Relaxed structures from a DFT study of these cases:
- an O vacancy with added N near the interface of orthorhombic HfO2(100) on amorphous SiO2
- an O vacancy near the interface of orthorhombic HfO2(100) on amorphous SiO2

They can include metastable forms and reference structures, such as a clean host or a free molecule. Learned potentials proposed many of the starting structures, and made any amorphous part.

A periodic cell (Hf50NO173Si37, charge +2, net moment 1 μB), relaxed in r2SCAN:
261
Lattice="11.2608 0 0 0.0512 11.2991 0 0 0 25.829" pbc="T T T"
O 9.623 7.967 0.004
O 11.16 10.222 0.022
O 6.701 1.054 0.143
O 2.842 6.011 0.17
O 4.919 7.646 0.203
O 9.261 1.872 0.288
O 0.305 6.736 0.334
O 7.22 8.824 0.26
O 4.834 4.101 0.445
O 2.44 10.909 0.384
Hf 2.419 1.822 0.912
Hf 9.07 4.082 0.926
Hf 1.068 4.921 0.909
Hf 3.533 9.278 1.062
Hf 4.611 5.867 1.239
Hf 11.245 8.565 1.16
Hf 6.808 10.665 1.244
Hf 5.885 2.754 1.35
Hf 10.431 0.59 1.419
Hf 8.188 7.36 1.387
O 4.229 1.549 1.782
O 10.862 3.649 1.834
O 8.763 10.669 1.75
O 6.545 6.146 1.865
O 1.84 8.397 1.889
O 7.691 3.282 2.416
O 2.031 3.372 2.416
O 5.328 10.032 2.405
O 0.957 1.062 2.462
O 9.899 7.871 2.538
O 8.863 5.555 2.558
O 4.154 7.864 2.626
O 6.486 0.98 2.726
O 3.277 5.543 2.665
O 11.004 10.164 2.678
O 0.742 6.061 2.945
O 7.487 8.594 2.997
O 3.021 10.634 3.048
O 9.782 1.575 3.13
O 5.319 3.897 3.07
Hf 4.604 0.477 3.584
Hf 0.282 2.799 3.585
Hf 7.038 5.051 3.609
Hf 2.418 7.265 3.573
Hf 9.246 9.625 3.687
Hf 5.629 8.529 3.932
Hf 7.939 1.764 4.001
Hf 3.432 4.013 3.977
Hf 10.274 6.244 3.974
Hf 1.264 10.805 3.975
O 3.475 1.906 4.468
O 10.303 4.171 4.511
O 5.808 6.458 4.464
O 1.246 8.707 4.496
O 8.081 11.008 4.544
O 9.541 8.037 5.024
O 5.048 10.284 5.025
O 0.511 1.254 5.066
O 7.294 3.51 5.054
O 2.745 5.765 5.092
O 1.672 3.5 5.184
O 8.434 5.767 5.17
O 3.927 8.018 5.225
O 6.164 1.246 5.299
O 10.675 10.301 5.289
O 4.659 4.194 5.718
O 0.157 6.459 5.725
O 6.92 8.755 5.68
O 9.131 1.954 5.8
O 2.432 10.993 5.758
Hf 2.305 1.757 6.247
Hf 9.089 4.025 6.231
Hf 4.573 6.282 6.212
Hf 0.091 8.55 6.236
Hf 6.84 10.804 6.251
Hf 8.098 7.359 6.524
Hf 10.34 0.571 6.633
Hf 5.854 2.819 6.604
Hf 1.38 5.071 6.594
Hf 3.642 9.595 6.578
O 6.405 6.167 7.091
O 1.927 8.44 7.105
O 4.138 1.658 7.159
O 10.903 3.892 7.167
O 8.644 10.733 7.211
O 3.169 5.59 7.64
O 9.867 7.895 7.595
O 0.861 1.081 7.692
O 7.639 3.374 7.707
O 5.404 10.145 7.653
O 2.01 3.332 7.835
O 8.761 5.611 7.766
O 4.291 7.889 7.819
O 6.516 1.089 7.948
O 11.022 10.135 7.892
O 0.791 6.186 8.337
O 7.513 8.466 8.314
O 5.294 3.891 8.39
O 3.076 10.672 8.416
O 9.748 1.65 8.523
Hf 6.938 5.165 8.847
Hf 2.528 7.365 8.809
Hf 4.724 0.572 8.909
Hf 0.21 2.821 8.887
Hf 9.209 9.618 8.861
Hf 10.176 6.297 9.075
Hf 3.47 3.983 9.206
Hf 5.692 8.609 9.232
Hf 1.25 10.776 9.231
Hf 7.846 1.938 9.295
O 5.682 6.52 9.679
O 1.284 8.71 9.656
O 3.529 1.927 9.82
O 10.29 4.257 9.786
O 9.591 8.016 10.127
O 8.33 11.194 10.088
O 2.753 5.751 10.16
O 0.524 1.207 10.328
O 8.393 5.875 10.333
O 5.203 10.372 10.295
O 1.66 3.453 10.448
O 7.212 3.694 10.397
O 3.893 8.105 10.516
O 10.744 10.215 10.481
O 6.153 1.368 10.575
O 7.074 8.93 10.86
O 11.274 6.445 10.996
O 4.565 4.21 11.051
O 8.933 2.194 11.161
O 2.455 10.946 11.16
Hf 10.002 0.57 11.407
Hf 4.443 6.309 11.418
Hf 0.135 8.445 11.364
Hf 2.375 1.65 11.53
Hf 9.023 4.243 11.495
Hf 1.287 5.084 11.591
Hf 6.764 10.878 11.571
Hf 8.194 7.471 11.709
Hf 5.929 3.012 12.097
O 6.367 6.32 12.122
Hf 3.449 9.459 12.238
O 10.905 3.81 12.294
O 1.799 8.374 12.267
O 4.007 1.461 12.727
O 2.736 6.044 12.671
O 9.778 8.333 12.715
O 8.96 10.726 12.742
O 8.857 5.824 12.938
N 0.774 1.704 13.046
O 5.196 10.453 13.04
O 10.966 0.935 13.136
O 6.474 1.204 13.116
O 2.224 3.504 13.093
O 7.551 3.834 13.176
O 4.605 7.682 13.168
O 7.258 8.308 13.384
Si 6.119 7.213 13.531
Si 0.53 3.434 13.643
O 4.852 3.764 13.649
Si 5.047 0.647 13.723
O 0.718 5.238 13.821
Si 9.677 9.613 13.754
O 11.3 9.666 14.043
O 2.705 9.961 14.03
Si 7.901 5.172 14.129
Si 2.051 6.14 14.195
Si 3.408 3.776 14.312
O 6.59 6.062 14.596
Si 1.48 9.197 14.745
O 1.685 7.561 14.783
O 11.065 3.074 14.998
O 3.045 5.192 15.044
O 8.857 9.578 15.12
O 4.844 0.878 15.315
O 2.96 2.587 15.328
O 8.799 5.052 15.457
O 0.309 0.526 15.935
Si 10.994 1.997 16.197
Si 4.131 2.01 16.296
O 1.396 9.539 16.328
O 9.589 7.443 16.394
O 9.428 1.815 16.539
O 5.029 3.358 16.513
Si 9.064 8.97 16.614
Si 9.422 5.866 16.736
Si 0.404 10.603 17.018
O 10.798 5.125 17.157
O 7.449 3.299 17.298
O 10.218 9.889 17.29
O 0.541 2.705 17.403
O 7.653 9.044 17.429
O 3.66 1.519 17.767
Si 8.616 2.344 17.83
Si 5.986 3.76 17.76
O 8.541 5.76 18.06
Si 11.041 3.89 18.199
O 6.018 5.319 18.213
O 0.924 11.229 18.414
O 7.957 1.091 18.592
O 9.649 3.222 18.732
Si 6.992 8.938 18.931
O 5.521 2.84 18.999
Si 7.302 5.916 19.053
O 5.371 9.045 19.153
Si 4.215 1.929 19.269
O 0.709 4.328 19.406
O 7.295 7.459 19.483
O 1.254 6.924 19.691
O 7.696 10.074 19.834
O 9.965 0.055 19.875
Si 8.384 0.204 19.872
Si 0.288 10.941 19.881
O 4.664 0.596 20.039
O 0.407 9.356 20.061
O 3.259 2.733 20.322
O 7.486 5.061 20.406
Si 1.184 5.471 20.401
O 2.981 8.827 20.396
Si 1.466 8.273 20.564
Si 4.592 8.818 20.579
O 2.66 5.176 20.954
O 0.952 0.447 21.074
O 8.009 1.013 21.196
O 5.097 4.358 21.192
O 5.053 7.455 21.327
Si 3.574 3.94 21.398
Si 4.665 0.234 21.627
O 5.038 9.963 21.64
Si 6.592 4.649 21.687
O 0.174 5.532 21.667
O 1.028 7.969 22.102
O 3.243 0.497 22.291
O 7.239 3.321 22.317
O 5.733 1.128 22.445
Si 7.234 1.718 22.384
Si 1.666 0.674 22.49
O 6.48 5.832 22.792
Si 0.418 6.64 22.82
Si 5.407 7.044 22.852
O 3.375 3.665 22.992
O 1.366 2.141 23.115
O 1.246 10.891 23.623
O 8.059 1.377 23.746
O 4.06 6.669 23.656
O 10.312 6.763 23.665
O 6.113 8.258 23.694
O 1.57 6.215 23.858
Si 2.507 2.835 24.075
Si 2.788 6.946 24.641
O 3.308 1.722 24.921
Si 7.894 1.893 25.237
Si 10.117 6.413 25.241
O 2.614 8.474 25.153
Si 5.848 8.684 25.205
Si 1.147 11.062 25.208
O 1.874 3.562 25.449
O 10.618 4.753 25.482
O 7.402 3.393 25.613
O 5.181 10.104 25.623
O 0.589 1.226 25.757
O 8.58 5.864 25.796

A periodic cell (Hf50NO173Si37, net moment 1 μB), relaxed in r2SCAN:
261
Lattice="11.2608 0 0 0.0512 11.2991 0 0 0 25.829" pbc="T T T"
O 9.64 7.989 0.004
O 11.157 10.237 0.023
O 6.702 1.087 0.13
O 2.869 6.024 0.169
O 4.93 7.649 0.212
O 9.268 1.914 0.293
O 0.333 6.772 0.327
O 7.232 8.851 0.264
O 4.853 4.148 0.415
O 2.444 10.925 0.38
Hf 2.404 1.849 0.939
Hf 9.072 4.123 0.943
Hf 1.085 4.963 0.947
Hf 3.543 9.303 1.082
Hf 11.251 8.59 1.179
Hf 6.805 10.699 1.243
Hf 5.876 2.798 1.345
Hf 4.618 5.881 1.284
Hf 10.425 0.622 1.427
Hf 8.196 7.39 1.399
O 8.756 10.708 1.738
O 4.226 1.596 1.773
O 10.865 3.688 1.83
O 6.556 6.188 1.865
O 1.851 8.424 1.885
O 0.952 1.095 2.44
O 7.674 3.323 2.409
O 2.02 3.4 2.423
O 5.323 10.054 2.388
O 9.897 7.906 2.548
O 8.862 5.592 2.564
O 4.154 7.883 2.637
O 6.468 1.018 2.711
O 3.224 5.57 2.66
O 10.998 10.198 2.663
O 0.726 6.103 2.942
O 5.295 3.988 3.029
O 7.485 8.626 2.994
O 3.022 10.671 3.011
O 9.768 1.62 3.11
Hf 4.599 0.513 3.591
Hf 0.267 2.844 3.6
Hf 7.036 5.099 3.632
Hf 2.419 7.299 3.604
Hf 9.243 9.664 3.702
Hf 7.921 1.813 4.005
Hf 3.422 4.059 4.007
Hf 10.271 6.281 4.005
Hf 5.636 8.558 3.951
Hf 1.265 10.84 3.965
O 3.479 1.959 4.444
O 10.296 4.218 4.505
O 5.799 6.494 4.467
O 1.244 8.747 4.489
O 8.064 11.054 4.516
O 0.507 1.287 5.004
O 7.269 3.56 5.043
O 9.528 8.079 5.04
O 5.045 10.317 5.006
O 2.734 5.806 5.107
O 1.668 3.537 5.203
O 8.433 5.809 5.19
O 3.922 8.051 5.231
O 10.672 10.342 5.238
O 6.149 1.296 5.293
O 4.65 4.245 5.715
O 0.166 6.506 5.722
O 6.914 8.787 5.681
O 2.452 11.04 5.708
O 9.119 2.019 5.751
Hf 0.074 8.601 6.246
Hf 2.295 1.794 6.256
Hf 9.068 4.074 6.271
Hf 4.553 6.324 6.258
Hf 6.823 10.855 6.26
Hf 10.321 0.631 6.589
Hf 5.835 2.869 6.642
Hf 1.359 5.112 6.642
Hf 8.086 7.399 6.576
Hf 3.638 9.639 6.593
O 10.895 3.947 7.148
O 6.398 6.198 7.094
O 1.912 8.509 7.117
O 4.114 1.723 7.162
O 8.638 10.779 7.152
O 0.829 1.128 7.564
O 9.867 7.927 7.623
O 5.397 10.195 7.631
O 7.612 3.421 7.696
O 3.147 5.634 7.673
O 8.751 5.66 7.809
O 4.266 7.936 7.829
O 11.002 10.168 7.788
O 6.503 1.145 7.934
O 1.988 3.37 7.899
O 0.765 6.224 8.34
O 7.502 8.518 8.328
O 9.738 1.725 8.418
O 5.241 3.931 8.41
O 3.069 10.768 8.354
Hf 9.198 9.697 8.847
Hf 4.724 0.637 8.925
Hf 0.186 2.873 8.918
Hf 6.924 5.194 8.882
Hf 2.5 7.394 8.853
Hf 1.221 10.782 9.122
Hf 10.169 6.396 9.163
Hf 7.896 1.916 9.32
Hf 3.415 4.016 9.324
Hf 5.679 8.663 9.266
O 1.207 8.72 9.636
O 5.672 6.564 9.664
O 10.267 4.319 9.806
O 3.522 1.952 9.94
O 8.23 11.199 9.944
O 0.654 1.228 10.059
O 2.719 5.81 10.232
O 9.555 8.138 10.213
O 5.118 10.422 10.225
O 10.673 10.337 10.321
O 7.264 3.701 10.38
O 8.375 5.949 10.369
O 3.863 8.158 10.504
O 6.147 1.443 10.583
O 1.595 3.53 10.595
O 4.627 4.279 11.035
O 11.258 6.536 11
O 6.944 8.898 10.951
O 9.077 2.188 11.131
O 2.27 10.804 11.085
Hf 4.448 6.373 11.413
Hf 0.127 8.633 11.409
Hf 2.177 1.536 11.483
Hf 9.004 4.253 11.464
Hf 9.869 0.369 11.639
Hf 6.679 10.913 11.635
Hf 1.239 5.251 11.824
Hf 8.205 7.531 11.819
Hf 5.894 3.038 12.081
O 6.364 6.315 12.136
O 1.813 8.206 12.278
Hf 3.346 9.461 12.265
O 10.82 3.971 12.484
N 0.224 1.438 12.558
O 8.392 10.973 12.585
O 3.011 5.795 12.802
O 3.465 1.007 12.937
O 9.873 8.159 12.86
O 10.956 10.296 12.908
O 8.77 5.778 12.954
O 6.077 1.254 13.092
O 4.611 7.711 13.136
O 5.16 10.345 13.054
O 1.909 3.302 13.236
O 7.468 3.773 13.197
Si 0.293 2.888 13.422
O 7.282 8.221 13.534
O 4.554 3.417 13.568
Si 6.088 7.182 13.551
Si 4.78 0.504 13.754
O 0.801 5.833 13.753
Si 10.315 9.258 13.996
Si 7.814 5.122 14.117
O 2.722 9.855 14.137
Si 2.283 6.11 14.293
Si 3.171 3.508 14.357
O 6.472 5.962 14.596
O 0.328 8.707 14.807
O 11.074 2.725 14.907
Si 1.904 8.912 15.143
O 9.191 9.599 15.109
O 2.903 4.883 15.155
O 2.562 7.428 15.156
O 4.756 0.673 15.381
O 2.845 2.341 15.442
O 8.71 4.963 15.449
O 0.406 0.299 15.962
Si 11.062 1.768 16.207
Si 4.087 1.829 16.337
O 9.513 7.342 16.406
O 5.026 3.163 16.498
O 9.5 1.573 16.582
Si 9.211 8.931 16.6
Si 9.406 5.757 16.69
O 1.841 9.51 16.668
O 10.797 4.996 17.037
Si 0.608 10.449 17.125
O 7.472 3.098 17.248
O 0.572 2.607 17.353
O 7.787 9.136 17.401
O 10.456 9.654 17.372
Si 6.015 3.599 17.701
O 3.667 1.397 17.849
Si 8.655 2.181 17.814
Si 11.05 3.802 18.119
O 6.074 5.173 18.112
O 8.614 5.574 18.071
O 0.956 11.262 18.483
O 7.988 0.97 18.637
O 9.682 3.101 18.681
Si 7.071 8.908 18.867
O 5.552 2.766 19.006
Si 7.321 5.81 18.972
O 5.455 9.059 19.149
Si 4.248 1.863 19.31
O 0.667 4.322 19.342
O 7.3 7.377 19.282
O 1.267 6.904 19.675
Si 8.416 0.104 19.928
O 7.792 9.942 19.882
Si 0.335 10.94 19.939
O 9.999 0 19.968
O 4.722 0.558 20.112
O 0.509 9.36 20.105
O 3.288 2.674 20.355
O 7.467 5.056 20.387
Si 1.161 5.439 20.361
O 3.069 8.749 20.376
Si 1.541 8.235 20.564
Si 4.679 8.791 20.572
O 2.633 5.114 20.911
O 0.984 0.482 21.11
O 7.98 0.906 21.236
O 5.082 4.367 21.167
O 5.169 7.434 21.313
Si 3.571 3.915 21.399
Si 4.692 0.19 21.693
Si 6.581 4.627 21.665
O 0.179 5.519 21.651
O 5.07 9.919 21.674
O 1.104 7.924 22.098
O 7.223 3.275 22.249
O 3.262 0.447 22.337
Si 7.239 1.68 22.405
Si 1.692 0.684 22.53
O 5.747 1.079 22.533
O 6.491 5.78 22.803
Si 0.457 6.612 22.819
Si 5.449 7.024 22.86
O 3.394 3.679 23.001
O 1.401 2.161 23.128
O 4.073 6.687 23.624
O 1.235 10.901 23.637
O 10.353 6.775 23.661
O 6.16 8.224 23.715
O 8.098 1.412 23.757
O 1.606 6.185 23.857
Si 2.528 2.862 24.106
Si 2.813 6.953 24.642
O 3.322 1.744 24.938
O 2.637 8.483 25.137
Si 7.903 1.931 25.248
Si 10.14 6.44 25.247
Si 5.861 8.684 25.218
Si 1.144 11.078 25.224
O 1.884 3.587 25.468
O 10.634 4.788 25.495
O 7.41 3.431 25.603
O 5.189 10.11 25.601
O 0.587 1.248 25.746
O 8.594 5.895 25.793

A periodic cell (Hf50NO173Si37, charge +3), relaxed in r2SCAN:
261
Lattice="11.2608 0 0 0.0512 11.2991 0 0 0 25.829" pbc="T T T"
O 6.701 1.083 0.118
O 2.838 6.01 0.216
O 4.91 7.654 0.217
O 9.26 1.916 0.315
O 0.281 6.739 0.346
O 7.215 8.838 0.262
O 2.43 10.907 0.345
O 4.835 4.124 0.429
Hf 1.06 4.914 0.845
Hf 2.421 1.832 0.879
Hf 9.061 4.112 0.926
Hf 3.525 9.278 1.024
Hf 11.243 8.591 1.132
Hf 6.801 10.691 1.213
Hf 5.89 2.784 1.333
Hf 4.622 5.872 1.256
Hf 10.441 0.612 1.392
Hf 8.195 7.392 1.388
O 8.758 10.695 1.738
O 4.23 1.582 1.76
O 10.857 3.701 1.83
O 6.549 6.185 1.871
O 1.833 8.428 1.884
O 0.955 1.108 2.429
O 7.684 3.329 2.412
O 2.036 3.418 2.393
O 5.339 10.076 2.397
O 9.903 7.915 2.532
O 8.862 5.598 2.578
O 4.148 7.924 2.64
O 6.49 1.025 2.707
O 3.302 5.597 2.703
O 11.014 10.197 2.65
O 0.749 6.107 2.972
O 7.488 8.62 3.01
O 3.023 10.689 3.028
O 9.785 1.614 3.114
O 5.314 3.948 3.055
Hf 4.608 0.52 3.558
Hf 0.282 2.852 3.56
Hf 7.031 5.101 3.612
Hf 2.41 7.305 3.566
Hf 9.241 9.675 3.662
Hf 5.629 8.573 3.932
Hf 1.27 10.852 3.942
Hf 7.942 1.818 3.978
Hf 3.429 4.06 3.979
Hf 10.283 6.29 3.972
O 3.482 1.953 4.465
O 10.314 4.223 4.518
O 5.809 6.508 4.481
O 1.267 8.764 4.514
O 8.076 11.062 4.534
O 0.52 1.303 5.024
O 7.295 3.564 5.047
O 9.543 8.092 5.032
O 5.047 10.334 5.024
O 2.738 5.821 5.114
O 1.671 3.555 5.201
O 8.435 5.821 5.202
O 10.666 10.361 5.24
O 6.148 1.309 5.29
O 3.932 8.066 5.26
O 4.658 4.255 5.722
O 6.921 8.81 5.7
O 2.438 11.046 5.744
O 9.135 2.028 5.779
O 0.156 6.521 5.752
Hf 2.304 1.804 6.222
Hf 9.097 4.093 6.235
Hf 4.557 6.329 6.225
Hf 0.083 8.616 6.21
Hf 6.834 10.868 6.232
Hf 8.097 7.414 6.532
Hf 10.343 0.635 6.565
Hf 5.864 2.885 6.592
Hf 1.38 5.135 6.609
Hf 3.647 9.651 6.58
O 6.399 6.236 7.112
O 4.113 1.765 7.209
O 10.9 3.981 7.195
O 1.898 8.538 7.171
O 8.643 10.819 7.188
O 0.837 1.157 7.623
O 9.857 7.975 7.628
O 7.625 3.471 7.686
O 3.157 5.654 7.664
O 5.408 10.219 7.671
O 8.786 5.691 7.835
O 11.023 10.18 7.803
O 6.515 1.171 7.918
O 2.013 3.387 7.873
O 4.258 7.973 7.877
O 7.494 8.523 8.349
O 5.289 3.948 8.418
O 0.78 6.266 8.382
O 3.075 10.768 8.384
O 9.748 1.786 8.482
Hf 2.491 7.425 8.834
Hf 9.201 9.703 8.82
Hf 4.708 0.649 8.89
Hf 0.224 2.888 8.867
Hf 6.93 5.258 8.852
Hf 10.181 6.481 9.146
Hf 1.23 10.801 9.126
Hf 7.872 2.002 9.243
Hf 3.478 3.974 9.254
Hf 5.682 8.678 9.255
O 5.64 6.609 9.707
O 1.265 8.742 9.786
O 3.503 1.888 9.996
O 10.52 4.464 9.959
O 8.291 11.286 10
O 0.536 1.236 10.176
O 2.741 5.764 10.166
O 9.597 8.17 10.229
O 10.666 10.331 10.298
O 5.081 10.443 10.322
O 7.297 3.77 10.351
O 8.419 5.975 10.356
O 6.16 1.49 10.509
O 1.656 3.432 10.502
O 3.792 8.171 10.662
O 7.008 8.979 10.901
O 4.626 4.287 11.051
O 0.073 6.723 11.144
O 2.238 10.797 11.098
O 9.029 2.3 11.172
Hf 10.011 0.578 11.397
Hf 1.166 5.143 11.434
Hf 4.419 6.354 11.441
Hf 9.036 4.329 11.49
Hf 0.161 8.784 11.519
Hf 6.734 10.988 11.51
Hf 2.159 1.519 11.565
Hf 8.203 7.565 11.744
Hf 5.991 3.055 12
O 6.375 6.333 12.114
Hf 3.556 9.659 12.249
O 10.903 4.002 12.476
O 8.531 10.914 12.637
O 0.392 0.884 12.705
O 2.59 5.915 12.691
O 3.585 0.768 12.842
O 9.722 8.621 12.794
N 11.258 10.817 12.812
O 6.212 1.239 12.999
O 8.854 5.888 12.955
O 1.598 8.606 12.979
O 5.391 10.314 13.03
O 7.54 3.864 13.15
O 4.575 7.584 13.199
O 1.924 3.216 13.268
O 4.596 3.214 13.437
O 7.259 8.268 13.444
Si 6.108 7.178 13.543
Si 4.945 0.477 13.74
Si 9.211 9.886 13.738
Si 0.417 3.754 13.872
Si 7.901 5.183 14.121
O 10.645 10.645 14.072
O 3.24 9.839 14.248
Si 3.29 3.385 14.309
Si 2.269 5.941 14.324
O 0.763 5.264 14.369
O 6.56 6.007 14.598
Si 2.043 8.854 14.622
O 10.975 2.705 14.783
O 3.252 4.856 14.968
O 2.376 7.325 15.065
O 8.549 9.683 15.161
O 4.917 0.724 15.338
O 2.924 2.283 15.419
O 8.822 4.995 15.42
O 1.187 9.337 15.892
O 0.516 0.486 16.033
Si 11.037 1.878 16.187
Si 4.179 1.811 16.346
O 9.447 7.447 16.254
O 5.042 3.192 16.488
O 9.492 1.639 16.579
Si 8.953 8.973 16.57
Si 9.387 5.885 16.688
Si 0.444 10.405 16.866
O 10.787 5.195 17.115
O 10.208 9.82 17.145
O 0.556 2.808 17.244
O 7.48 3.194 17.224
O 7.616 9.026 17.482
Si 6.016 3.649 17.713
O 3.745 1.336 17.824
Si 8.647 2.265 17.813
O 8.517 5.762 18.01
Si 11.038 3.929 18.119
O 6.029 5.215 18.148
O 1.058 10.79 18.324
O 7.974 1.067 18.647
O 9.673 3.215 18.645
O 5.579 2.757 18.979
Si 7.276 5.86 19.015
Si 7.001 8.908 18.996
O 5.392 9.065 19.238
Si 4.301 1.827 19.3
O 0.698 4.325 19.345
O 7.239 7.392 19.48
O 10.079 0.046 19.701
O 1.27 6.891 19.712
Si 0.368 10.802 19.809
Si 8.49 0.146 19.875
O 7.801 10.008 19.873
O 4.79 0.534 20.106
O 0.34 9.261 20.231
O 3.304 2.642 20.303
O 7.494 5 20.358
Si 1.199 5.42 20.384
O 2.976 8.818 20.409
Si 1.484 8.214 20.623
Si 4.584 8.787 20.637
O 2.684 5.094 20.89
O 1.075 0.37 20.953
O 8.182 0.915 21.244
O 5.122 4.283 21.156
Si 3.599 3.871 21.36
O 5.022 7.4 21.354
Si 6.615 4.58 21.649
Si 4.734 0.181 21.692
O 0.218 5.455 21.676
O 5.021 9.895 21.737
O 7.287 3.251 22.25
O 1.147 7.856 22.17
O 3.301 0.511 22.308
Si 1.706 0.643 22.413
Si 7.341 1.651 22.377
O 5.857 1.023 22.487
O 6.485 5.756 22.764
Si 0.456 6.549 22.845
Si 5.413 6.968 22.864
O 1.376 2.112 23.034
O 3.391 3.632 22.958
O 1.254 10.888 23.569
O 4.071 6.601 23.688
O 10.335 6.743 23.652
O 6.134 8.173 23.711
O 8.152 1.389 23.764
O 1.571 6.106 23.924
Si 2.496 2.809 24.022
Si 2.791 6.901 24.654
O 3.293 1.711 24.892
O 2.605 8.439 25.138
Si 7.91 1.921 25.234
Si 10.107 6.426 25.23
Si 5.851 8.668 25.198
Si 1.143 11.074 25.155
O 1.863 3.553 25.396
O 10.597 4.757 25.455
O 7.404 3.419 25.602
O 5.182 10.097 25.59
O 0.586 1.237 25.717
O 8.573 5.89 25.805
O 9.619 7.987 25.811
O 11.153 10.241 25.813
